PBEsol on rescaled r²SCAN geometries gives cleavage fracture on a (001) plane decorated with As_Si substitutional defects in molybdenum silicide MoSi2 (space group I4/mmm, no. 139) (C11b structure, 2.44 As per nm² or 1 per 4 primitive cells of the plane, charge-neutral cell, cleaved between atomic planes 1.33 Å apart, Si-terminated on both sides) (remark: not checked against measurements) a change in the relaxed work of separation per As atom (its segregation energy from the crystal to the new surface, negative if it embrittles) of -1.54 eV, a relative change in the relaxed work of separation (from the pure crystal's) of -11.5 % and a relaxed work of separation (both faces together) of 4.67 J/m².